Calculated properties

InGaP<sub>2</sub> (P3m1) (+0.8% biaxial strain in the (0001) plane) was studied in PBE, where its strain-induced change in total energy equals 1.262 meV per atom and its mean in-plane stress σ<sub>∥</sub> (positive = tensile) equals 1.132 GPa.